Simulation summary

| compound | space group | system | functional | result |
|---|---|---|---|---|
| BiNiO3 | R3c | - | revPBE | formation energy -0.90 eV per atom |
| Pb3Ge2Si | P3m1 | at 0.5 GPa | DFT-LDA | density of states within about 0.2 eV of the Fermi level 0.084 states/eV per atom |